Simulation summary

Task: estimate the vdW-DF2 result for the point defect B_i^0 in Ru2EuP2 (I4/mmm, No. 139) (25-site supercell, all Δμ = 0 relative to the elemental phases) (remark: doubtful: it includes the strain energy of another functional's geometry).
Answer: formation energy 3.15 eV

Q: What does DFT-HSE06 give for Y3Pt8Cu (P1)?
A: The density of states within about 0.4 eV of the Fermi level is 0.431 states/eV per atom.

Q: What does DFT-r2SCAN give for the (001) ZrIn2Cl6 surface (C2/m, No. 12) (film thickness 17.2 Å)?
A: The calculated band gap is 2.73 eV.

Q: What does DFT-PBEsol give for the point defect Au_i^0 in AuLaOS (Cmme, No. 67) (32-site supercell, all Δμ = 0 relative to the elemental phases)?
A: The formation energy is 3.14 eV.

Q: What does PET-OMat-S (machine-learned potential) give for Rh2BaGeP (I4mm, No. 107)?
A: The lowest optical phonon at the zone centre (negative if imaginary) is 73.49 cm⁻¹.

Q: What does DFT-r2SCAN give for InAgMg2Ba (Fmm2, No. 42)?
A: The density of states within about 0.4 eV of the Fermi level is 0.684 states/eV per atom.

Task: estimate the DFT-HSE06 result for the point defect Nb_Mo in a sheet of molybdenum(IV) telluride (MoTe2) (substituted fraction x = 1/12) (remark: doubtful: the k-mesh, or the interpolation on it, may be too coarse).
Answer: calculated widest gap near the Fermi level 1.276 eV

Q: What does MACE-MPA-0 (machine-learned potential) give for Cu4Sc2YLaO8 (C2/m, No. 12)?
A: The bulk modulus is 116 GPa.

Q: What does DFT-PBEsol give for the point defect Sb_Sn in SnNbZr (I4/mmm, No. 139) (substituted fraction x = 1/10)?
A: The density of states within about 0.4 eV of the Fermi level is 0.544 states/eV per atom.

Task: estimate the DFT-r2SCAN result for the (11-20) PdBaSbO6 surface (P312, No. 149) (film thickness 5.3 Å).
Answer: work function 6.81 eV

Task: estimate the DFT-r2SCAN result for the (010) Al2GaPSb2 surface (Cm, No. 8) (film thickness 8.4 Å).
Answer: surface energy 0.66 J/m2

Q: What does DFT-HSE06 give for GaIn2Ti9N3 (P-3m1, No. 164)?
A: The density of states within about 0.4 eV of the Fermi level is 0.722 states/eV per atom.

Q: What does DFT-r2SCAN give for Ta substituting for Ba in Ruddlesden-Popper Ba2ZrO4 (I4/mmm) (1 in 10)?
A: The calculated widest gap near the Fermi level is 3.632 eV and the calculated gap between filled and empty levels is 0.000 eV.

Q: What does HISS give for Nb substituting for V (next to 6 Al and 6 V) in V5Al4 (I4/mmm) (1 in 15)?
A: The density of states within about 0.4 eV of the Fermi level is 0.353 states/eV per atom.

Q: What does DFT-HSE06 give for the point defect Li_i^0 in Ti2HfO6 (P1, No. 1) (36-atom simulation cell)?
A: The calculated widest gap near the Fermi level is 2.441 eV, the calculated gap between filled and empty levels is 1.819 eV, the net spin moment of the cell is 1 μB and the largest spin moment on one atom is 0.708 μB.

Q: What does DFT-HSE06 give for Al6Cu2CoIr (P3m1, No. 156)?
A: The formation energy is -0.50 eV/atom.